Zn3Se2S (Cc)
functional: r²SCAN
ρ: 4.94 g/cm^3
decomposition energy (negative if stable): 5 meV per atom
cohesive energy of the solid: 2.96 eV/atom